Computed values

Within HSE06, double perovskite Ba2AgO6I is found to have a theoretical minimum direct energy gap of 1.149 eV.
Within PBE0, brookite (titanium dioxide) (+1.6% biaxial strain parallel to (010)) is found to have a theoretical minimum direct energy gap of 4.619 eV. Experiment gives unstrained TiO2 (brookite, Pbca) a band gap of 3.2 eV (approximate).